At the HSE06 ΔSCF on r2SCAN geometries level, a P atom occupying an O lattice site (P_O) in α-aluminum oxide (charge -1, atom: P with 4 Al at 2.09 to 2.16 Å, part of the defect) (remark: such values missed their lab check, which had only other elements) shows a core-level P 2p binding-energy shift (relative to P on Al's site at charge +2) of -11.30 eV. At the HSE06 ΔSCF on r2SCAN geometries level, O on N's site next to P on Si's site in beta-Si3N4 (P63/m) (charge 0, on the N site with 3 Si at 1.73 Å, atom: P with 3 N at 1.73 to 1.77 Å, part of the defect) (remark: such values missed their lab check, which had only other elements) shows a core-level P 2p binding-energy shift (relative to P on Si's site at charge +1) of -2.95 eV. At the HSE06 ΔSCF on r2SCAN geometries level, P on S's site next to a vacancy of S in 2H-MoS2 (P63/mmc) (2H polytype, at the measured lattice, charge -1, atom: P with 3 Mo at 2.40 to 2.46 Å and 2 S at 3.07 to 3.09 Å, part of the defect) (remark: such values missed their lab check, which had only other elements) shows a core-level P 2p binding-energy shift (relative to P on S's site at charge -1) of 0.04 eV. According to HSE06 ΔSCF on r2SCAN geometries, a P atom occupying a N lattice site complexed with a missing N atom (P_N–v_N) in GaN (gallium nitride) (charge +1, atom: P with 4 Ga at 2.21 to 2.23 Å, part of the defect) (remark: such values missed their lab check, which had only other elements) has a core-level P 2p binding-energy shift (relative to P on Ga's site at charge +2) of -5.85 eV. According to PBEsol ΔSCF on r2SCAN geometries, P on O's site in monoclinic HfO2 (P21/c) (charge +1, on the O site with 3 Hf at 2.04 to 2.14 Å, atom: P with 1 O at 1.78 Å and 3 Hf at 2.48 to 2.56 Å, part of the defect) (remark: such values missed their lab check, which had only other elements) has a core-level P 2p binding-energy shift (relative to P on Hf's site at charge +1) of -5.18 eV. According to PBEsol ΔSCF on r2SCAN geometries, B on Ge's site next to P on Si's site in zinc-blende SiGe (F-43m) (an ordered alloy, charge 0, atom: P with 1 B at 2.07 Å and 3 Ge at 2.43 to 2.44 Å, part of the defect) (remark: such values missed their lab check, which had only other elements; one k-point can split like atoms by about 0.3 eV) has a core-level P 2p binding-energy shift (relative to P on Ge's site at charge +1) of -0.40 eV. At the HSE06 ΔSCF on r2SCAN geometries level, an O atom occupying a C lattice site complexed with a P atom occupying a C lattice site (O_C–P_C) in 4H-silicon carbide (4H polytype, charge +1, on the C site with 4 Si at 1.89 Å, atom: P with 4 Si at 2.16 to 2.24 Å, part of the defect) (remark: such values missed their lab check, which had only other elements) shows a core-level P 2p binding-energy shift (relative to P on Si's site at charge +1) of -3.07 eV. At the PBEsol ΔSCF on r2SCAN geometries level, the In self-interstitial (Inᵢ) in InP (indium phosphide) (charge +1, atom: P with 5 In at 2.57 to 2.70 Å, 2.7 Å from the defect) (remark: such values missed their lab check, which had only other elements; one k-point can split like atoms by about 0.3 eV) shows a core-level P 2p binding-energy shift (relative to the perfect crystal) of 0.27 eV. According to PBEsol ΔSCF on r2SCAN geometries, a Ga atom occupying a Si lattice site complexed with a P atom occupying a Si lattice site (Ga_Si–P_Si) in low quartz (silica) (charge 0, atom: P with 4 O at 1.49 to 1.55 Å, part of the defect) (remark: such values missed their lab check, which had only other elements) has a core-level P 2p binding-energy shift (relative to P on Si's site at charge +1) of -1.39 eV.